Simulation summary

compound; system; method; remark; ²H QCC (C_Q) [MHz]; quadrupolar asymmetry parameter ηQ
a-InGaZnO4 at a low density of 4.75 g/cm³; "H atom (neighbours Zn at 1.72 Å (which has 3 O), In at 2.20 Å (5 O), In at 2.21 Å (5 O); nearest O at 2.37 and 2.64 Å) at interstitial H (charge -1; as H on metal; nearest metals Zn at 1.7 Å, In at 2.2 Å, In at 2.2 Å, Ga at 2.9 Å and In at 3.3 Å)"; LAK on r2SCAN geometries; "such values missed their lab check, which had only other elements; a learned potential made the glass; usually not the lowest form at this charge; includes a lasting rearrangement of the glass"; 0.046; 0.42